Calculated properties

HSE06@PBE predicts that the (110) surface of HfSiO4 (F-43m) (8.7 Å film) has a theoretical E_g (direct) of 2.469 eV.

HSE06@PBE gives AlGaO3(010) (Cc) (11.2 Å film) an IP of 8.46 eV.

PBEsol predicts that AuPZr4(101) (P4/mcc) (6.2 Å film) has a mean NN distance of 2.657 Å, a geometric slab thickness excluding atomic radii of 4.610 Å and a minimum distance between any two atoms of 2.558 Å.

PBE gives a neutral Ta-on-Co antisite in Ta4Co2N (Fd-3m) (28-atom cell) an average outward displacement of the defect's nearest neighbors of 0.022 Å and a maximum atomic displacement in the host lattice of 0.304 Å.

PBEsol gives Ir3Y5 (P4/ncc) (remark: doubtful: it includes the strain energy of another functional's geometry) a formation enthalpy of -0.73 eV atom⁻¹.

rVV10 predicts that a nanosheet of GaS (R-3m) (2 layers) has an electron affinity of 4.42 eV.

SevenNet-l3i5 (machine-learned potential) predicts that AlInN5Sc2Y (Imm2) (remark: doubtful: the cell and its end members may not have kept one structure) has a ΔE_mix vs. Imm2 Sc3InAlN5 and Imm2 Y3InAlN5 of 2.35 meV/atom.

PBEsol predicts that LaPt2Zn (P63/mmc) has a formation enthalpy of -0.91 eV atom⁻¹.